At the PBE+U level, KRbNiO2 (Cmcm) (remark: doubtful: it includes the strain energy of another functional's geometry) shows a mixing energy relative to Rb2NiO2 and K2NiO2 in the I4/mmm structure of 6.403 meV/atom.